According to TASK, silicon substituted for carbon near the interface of SiO2 with the (11-20) face of 4H-SiC (0.3 Å into the 4H-SiC from interface 2, at a site bonded to 1 O + 3 Si) (remark: one site in one model; one charge is only metastable; includes a wider rearrangement of the stack; the same calculation in HSE06 missed its lab check) has a thermodynamic charge-state transition energy (0/-2) measured from the valence band top of 4H-SiC of 3.22 eV.